Computed values

* TiHfN2 in P4/nmm, 2:2 superlattice: DFT (PBEsol) volume 10.5 Å³ per atom